Computed values

GaInZnO4 (No. 160), Ta_Ga center, ordered model, charge +2 by HSE (remark: its small supercell probably lowers the symmetry) => Ta–O distance to the 3 nearest O neighbors 1.89 Å, Ta–O bond-stretching force constant (3 nearest O neighbours) 21.3 eV/Å², Ta–O distance (4th to 5th nearest O atoms) 1.97 Å, k_stretch(Ta–O) for the 4th–5th nearest O 9.7 eV/Å²
TiN(111) covered by 2/3 ML O + 1/3 ML OH, both on the N sites that continue the bulk lattice, C atom (bonded to 2 H, C and Ga; one of 3 alike) of intact adsorbed GaEt3, coverage 1.08 per nm² by r²SCAN on r²SCAN+rVV10 geometries (remark: an idealized termination) => ground-state q_Bader(C) -0.36 e